First-principles data

ordered In₀.₅Ga₀.₅Sb [C222, #21], neutral Ga monovacancy (site 2 of 2), supercell of 36 atoms by WC -> electronic DOS in a window of about ±0.4 eV centered on the Fermi energy 0.433 states/eV per atom
SrPdAg₄ [F-43m, #216], neutral Sr monovacancy, 24-atom cell, μ_i = μ_i(pure element) by r2SCAN -> defect formation energy 2.98 eV